Simulation summary

Within r2SCAN, phosphorus at the tellurium position (PTe) (site 2 of 2) in ordered ZnS₀.₂Te₀.₈ [#8] (1 in 12) is found to have a calculated widest gap in the density of states around EF of 1.466 eV and a calculated gap between the highest occupied and lowest unoccupied levels of 0.000 eV.
Within r2SCAN, B₄NP₂As [#8] is found to have an average DOS within approximately ±0.2 eV of the Fermi level of 0.049 states/eV per atom.